{"formula": "α-cristobalite SiO₂ (101) with silanol number α_OH = 4.9 nm⁻² (single silanols)", "case": "C atom (in C6H20GeHfN3O3; bonded to 3 H and N; one of 6 alike) of the adsorbed product of the step Ge-O-H* + Hf(NMe2)4 → Ge-O-Hf(NMe2)3* + HNMe2 (earlier: GeCl4 binds at O-H and loses Cl as HCl, then H2O replaces the grafted group's Cl with OH, releasing HCl (three times)), coverage 0.61 per nm²", "xc": "HSE06 ΔSCF on r2SCAN+rVV10 geometries", "remark": "not checked against measurements; the product may have lower forms", "C 1s ΔBE (ref.: C bound to 3 H and 1 N in gaseous Hf[N(CH3)2]4) [eV]": -0.37}